Simulation summary

Task: estimate the r²SCAN+rVV10 result for the Pt₃Sn (111)/diamond-type carbon (001) interface (remark: this method failed its lab check).
Answer: reversible work per unit area to separate the interface into two free surfaces 3.32 J/m², W_ad (capped at 2γ_metal) 3.32 J/m² and wetting angle 20 degrees

Task: estimate the r²SCAN+rVV10 result for the zirconia (001) [P4₂/nmc]/Ba₂HfS₄ (001) [I4/mmm] interface.
Answer: work per unit area to separate the interface into two free surfaces 0.82 J/m², minimum atom–atom distance between film and substrate 2.71 Å and interfacial dipole 1.80 eV